Calculations on Ti4V3SbO18 (space group P1) with r²SCAN yield a shear modulus of 87 GPa and a modulus of elasticity in tension of 218 GPa.

With r²SCAN, we obtain for CdSn<sub>12</sub>Te<sub>10</sub>S<sub>3</sub> (space group R3) a shear modulus of 15 GPa and a modulus of elasticity in tension of 37 GPa.

Calculations on Nb<sub>8</sub>MoC<sub>9</sub> (space group I4/mmm) with r²SCAN yield a shear modulus of 210 GPa and a modulus of elasticity in tension of 514 GPa.

Calculations on Tm<sub>8</sub>CAs<sub>6</sub> (space group Fm-3m) with r²SCAN yield a shear modulus of 57 GPa and a modulus of elasticity in tension of 140 GPa.

With r²SCAN, we obtain for Ca<sub>3</sub>InN (space group Pm-3m) a shear modulus of 38 GPa and a modulus of elasticity in tension of 91 GPa.

With r²SCAN, we obtain for TiSnO<sub>4</sub> (space group Cmm2) a shear modulus of 101 GPa and a modulus of elasticity in tension of 259 GPa.

Calculations on InMoS<sub>2</sub> (space group R-3m) with r²SCAN+rVV10 yield a shear modulus of 25 GPa and a modulus of elasticity in tension of 64 GPa.

With r²SCAN, we obtain for VMn<sub>3</sub> (space group Immm) a shear modulus of 46 GPa and a modulus of elasticity in tension of 119 GPa.

With r²SCAN+rVV10, we obtain for CsGa<sub>3</sub>Se<sub>5</sub> (space group P2<sub>1</sub>/c) a shear modulus of 13 GPa and a modulus of elasticity in tension of 32 GPa.

With r²SCAN, we obtain for SrZnSbH (space group R-3m) a shear modulus of 16 GPa and a modulus of elasticity in tension of 42 GPa.

With r²SCAN, we obtain for KNaSb<sub>2</sub>O<sub>6</sub> (space group R-3) a shear modulus of 39 GPa and a modulus of elasticity in tension of 100 GPa.

As measured, GaSb (phase not stated) has a shear modulus of 34.2 GPa (isotropic average). As measured, GaSb (zincblende, F-43m) has a Young's modulus of 88 GPa (isotropic polycrystal average). Calculations on wurtzite GaSb (space group P63mc) with r²SCAN+rVV10 yield a shear modulus of 35 GPa and a modulus of elasticity in tension of 86 GPa.